{"formula": "F solute at the Σ5 (210)[001] STGB in bcc Mo", "case": "1.13 solute atoms per nm²", "xc": "DFT (r2SCAN)", "remark": "this method missed its lab check", "segregation energy from its most stable site in bulk Mo (negative if bound) (most stable site) [eV]": -2.69}